1. B20 CoGe (P213): PBE net magnetization 0.00 μB/atom